Computed values

According to DFT-LDA, VRu<sub>8</sub> (#139) has a density of states within about 0.4 eV of the Fermi level of 1.168 states/eV per atom.
At the SOGGA level, Sc<sub>4</sub>Ge<sub>2</sub>Sb (#122) shows a density of states within about 0.4 eV of the Fermi level of 0.748 states/eV per atom.
According to DFT (PBEsol), V<sub>Ge</sub><sup>0</sup> (5-fold site) in LaRuGe<sub>3</sub> (#107) (25-atom cell) has a density of states within about 0.4 eV of the Fermi level of 0.495 states/eV per atom.
According to DFT-LDA, C<sub>N</sub> (next to 1 Y and 5 Zr) in YZr<sub>2</sub>N<sub>3</sub> (#139) (1 in 15) has a density of states within about 0.4 eV of the Fermi level of 0.247 states/eV per atom.
According to GFN1-xTB (tight binding), NbW<sub>3</sub>S<sub>3</sub>Se<sub>5</sub> (#156) has a density of states within about 0.4 eV of the Fermi level of 0.370 states/eV per atom.
According to mTASK, Co<sub>3</sub>Ni<sub>5</sub> (#65) has a density of states within about 0.4 eV of the Fermi level of 0.799 states/eV per atom, a spin polarisation near the Fermi level of -69.72 % and a largest spin moment on one atom of 2.127 μB.
According to DFT (r2SCAN), Ti6TaAlC4 (P-6m2) has a density of states within about 0.4 eV of the Fermi level of 0.451 states/eV per atom.
According to hybrid DFT (HSE06), Ge<sub>Al</sub> (site 2 of 3) in TiCu<sub>6</sub>Al<sub>6</sub> (#12) (1 in 12) has a density of states within about 0.4 eV of the Fermi level of 0.230 states/eV per atom.
At the hybrid DFT (HSE06) level, Se substituting for O (next to 1 Mo) in VMoO5 (Cm) (1 in 20) shows a density of states within about 0.4 eV of the Fermi level of 0.166 states/eV per atom.
According to DFT (PBEsol), Ti<sub>5</sub>Se<sub>8</sub> (#12) has a density of states within about 0.4 eV of the Fermi level of 0.621 states/eV per atom.
According to r2SCAN+SOC, V<sub>Sr</sub><sup>0</sup> in SrMg<sub>2</sub>Zn<sub>2</sub>In<sub>2</sub> (#166) (49-atom cell) has a density of states within about 0.4 eV of the Fermi level of 0.286 states/eV per atom.
At the DFT (PBEsol) level, Ga<sub>6</sub>AlAsSb<sub>6</sub> (#160) shows a density of states within about 0.4 eV of the Fermi level of 0.050 states/eV per atom.